Computed values

Task: estimate the rev-vdW-DF2 result for HfSi2(s) formation via HfI4(g) + 4/3 Si3H8(g) → HfSi2(s) + 2 SiI2(g) + 16/3 H2(g) (remark: this method missed its lab check, putting depositions too far uphill).
Answer: ΔE_rxn (electronic) 2.45 eV, Δ_rG at 200 °C, p_i = 1 bar for every gas -0.47 eV, Δ_rG at 300 °C, p_i = 1 bar for every gas -1.02 eV and Δ_rG at 400 °C, p_i = 1 bar for every gas -1.57 eV